Simulation summary

We ran HSEsol on Zr3Mn3Ge2Si(10-10) surface (P-62m, No. 189) (17.0 Å thick) and found that its net spin moment is 1.0 μB/atom.
We ran GGA-PBEsol on Fe3Co(100) surface (P4/nmm, No. 129) (4.2 Å thick) and found that its net spin moment is 2.6 μB/atom.
When the (110) surface of Sc5CoAg4 (P4/mmm) (4.6 Å film) is calculated with HSE (remark: doubtful), the net spin moment is 0.0 μB/atom.
When Mn3Ir(111) surface (Pm-3m, No. 221) (8.2 Å thick) is calculated with HISS (remark: doubtful: the run may have ended in a false, metastable or unconverged electronic or spin state), the net spin moment is 1.5 μB/atom.